First-principles data

At the r²SCAN+D3(BJ) level, Ge3Ga3Sb3SeS2 [P31m] ([11-20] axis strained uniaxially by -1%) shows a wavenumber of the lowest-lying optical phonon at the Brillouin zone centre (negative if imaginary) of 55.95 cm⁻¹.